| Formula | Symmetry | System | Method | Remark | Result |
|---|---|---|---|---|---|
| V3Ru | #225 | - | HSE06 hybrid DFT | - | density of states within about 0.4 eV of the Fermi level 0.526 states/eV per atom |
| CaMg5Ga2 | Immm | Cd substituting for Ga, 1 in 6 | r2SCAN meta-GGA | - | density of states within about 0.4 eV of the Fermi level 0.309 states/eV per atom |
| fcc Cu | - | - | HSE06 hybrid DFT | - | density of states within about 0.4 eV of the Fermi level 0.256 states/eV per atom |
| Ti4TaCo3 | #123 | - | r2SCAN meta-GGA | - | density of states within about 0.4 eV of the Fermi level 1.050 states/eV per atom |
| Ti3B4 | #71 | substitutional Br on the B site (3-fold site), with 12.5% bromine | HSE06 hybrid DFT | - | density of states within about 0.4 eV of the Fermi level 0.212 states/eV per atom |
| ZrIr4Sn6 | #121 | - | DFT-LDA | - | density of states within about 0.4 eV of the Fermi level 0.449 states/eV per atom |
| Ni6InSn | #187 | neutral C in an interstitial position, 24-site supercell | DFT (PBEsol) | - | density of states within about 0.4 eV of the Fermi level 0.717 states/eV per atom |
| Sr3Zn11 | #12 | neutral Zn-site vacancy (site 3 of 4), 28-site supercell | DFT (PBEsol) | - | density of states within about 0.4 eV of the Fermi level 0.452 states/eV per atom |
| Y5As3 | #193 | - | r2SCAN+D3(BJ)+SOC | - | density of states within about 0.4 eV of the Fermi level 0.665 states/eV per atom |
| TiCuAl4 | I4/mmm | - | rVV10 | - | density of states within about 0.4 eV of the Fermi level 0.804 states/eV per atom |
| L12 NbRh3 | - | substitutional Ta on the Rh site, with 3.7% tantalum | HSE06 hybrid DFT | doubtful: the cell isn't fully relaxed | density of states within about 0.4 eV of the Fermi level 0.444 states/eV per atom |
| NbWS4 | R3m | As substituting for S (site 3 of 8), 1 in 24 | r2SCAN meta-GGA | - | density of states within about 0.4 eV of the Fermi level 0.375 states/eV per atom |
| Y2Pt3ZnGa4 | #21 | substitutional Au on the Pt site (4-fold site), 1 out of 9 | r2SCAN meta-GGA | - | density of states within about 0.4 eV of the Fermi level 0.464 states/eV per atom |
| CuNiIrS4 | Imma | - | PBEsol+SOC | - | density of states within about 0.4 eV of the Fermi level 0.512 states/eV per atom |
| RuCuAl3 | #107 | - | DFT-LDA | - | density of states within about 0.4 eV of the Fermi level 0.323 states/eV per atom |
| CrMnRh6 | P-6m2 | neutral B interstitial, 24-atom cell | r2SCAN meta-GGA | - | density of states within about 0.4 eV of the Fermi level 1.134 states/eV per atom; spin polarisation near the Fermi level 35.51 %; net spin moment of the cell 15.5 μB; largest spin moment on one atom 3.830 μB |
| In2B2As3Sb | #8 | - | HSE06 hybrid DFT | - | density of states within about 0.4 eV of the Fermi level 0.101 states/eV per atom |
| MgPd2Cu | #123 | - | r2SCAN meta-GGA | - | density of states within about 0.4 eV of the Fermi level 0.247 states/eV per atom |
| Zr3InB | Pm-3m | - | LDA+SOC | - | density of states within about 0.4 eV of the Fermi level 0.607 states/eV per atom |
| SrCa3Zn | Cm | - | DFT (PBEsol) | - | density of states within about 0.4 eV of the Fermi level 1.171 states/eV per atom |
| Mo4Ge3Si5 | #99 | - | HSE06 hybrid DFT | - | density of states within about 0.4 eV of the Fermi level 0.074 states/eV per atom |
| Ba8SrPt4 | P-1 | - | r2SCAN+D3(BJ)+SOC | - | density of states within about 0.4 eV of the Fermi level 0.652 states/eV per atom |
| CrNi14Ga | #123 | neutral Ni-site vacancy (site 3 of 5), 32-site supercell | DFT (PBEsol) | - | density of states within about 0.4 eV of the Fermi level 1.477 states/eV per atom; spin polarisation near the Fermi level -24.74 %; net spin moment of the cell 11.37 μB; largest spin moment on one atom 0.996 μB |
| La2RhNi3Si4 | #115 | - | r2SCAN meta-GGA | - | density of states within about 0.4 eV of the Fermi level 0.540 states/eV per atom |